We ran GGA-PBEsol on VOF [Pnma, orthorhombic] and found that its net magnetization is 0.67 μ_B/atom.

We ran r2SCAN meta-GGA on HfZrCrN3 [I4mm] (remark: doubtful: differences from other cells or methods may come from unequal k-meshes, smearings or other settings) and found that its highest spin moment of any atom is 2.740 μ_B.